Compound & Symmetry & Functional & Resistivity times mean free path along worst axis [×10⁻¹⁶ Ω m²] \\
\hline
Zr$_2$PdZn$_6$ & P$\bar{3}$m1, No. 164 & DFT (r2SCAN) & 20.5 \\